DFT results

C solute at the Σ19(116)[11̄0] symmetric tilt GB in bcc Mo, solute coverage 1.63 atoms/nm² by RPBE (remark: the same calculation in r2SCAN missed its lab check) → min. E_seg, E(most stable segregation site) − E(most stable site in bulk Mo) -2.24 eV